First-principles data

At the HSE06 level, rhombohedral GeSb2SeTe3 in R3m shows a calculated smallest valence-to-conduction band gap at the same k-point of 0.642 eV. According to HSE06@PBE, the (11-20) surface of MgCd2ZnS4 in P3m1 (10.0 Å film) has a calculated smallest valence-to-conduction band gap at the same k-point of 3.122 eV. At the HSE06@PBE level, the orthorhombic HfSnS4 (110) surface in Imma (10.3-Å-thick slab) shows a calculated smallest valence-to-conduction band gap at the same k-point of 1.981 eV. At the PBE0@PBE level, the (010) surface of InGa2Al2As5 in Cm (8.2 Å film) shows a calculated smallest valence-to-conduction band gap at the same k-point of 2.612 eV. At the HSE06@PBE level, orthorhombic Ga2AlAs3 in Imm2 shows a calculated smallest valence-to-conduction band gap at the same k-point of 1.699 eV. At the LDA level, the trigonal InAlAsSb (11-20) surface in P3m1 (4.3-Å-thick slab) shows a calculated smallest valence-to-conduction band gap at the same k-point of 1.684 eV. At the r2SCAN level, the hexagonal Sr3CrN3 (0001) surface in P6_3/m (10.5-Å-thick slab) (remark: doubtful) shows a calculated smallest valence-to-conduction band gap at the same k-point of 0.341 eV. According to B3LYP, the (10-10) surface of In3Al3P3Sb2As in P31m (12.6 Å film) has a calculated smallest valence-to-conduction band gap at the same k-point of 1.873 eV.